Simulation summary

[r2SCAN] NiMn3As4 in No. 10: DOS at the Fermi level = 0.59 per eV per atom
[r²SCAN+U+rVV10] vanadium(IV) carbonate in No. 2: atomic volume = 10.1 A^3/atom